- KRb3Br2Cl2F4 (Amm2): WC (remark: doubtful: it includes the strain energy of another functional's geometry) formation energy referenced to the Amm2 phases of KRb3Cl4F4 and KRb3Br4F4 -4.338 meV atom⁻¹